| Crystal | Space group | Theory | Maximum shear piezoelectric coefficient [pC/N] | Maximum thickness-shear electromechanical coupling coefficient k² [%] |
|---|---|---|---|---|
| Li4(BH4)Cl3 | Cc, no. 9 | r²SCAN | 29.4 | 12.1 |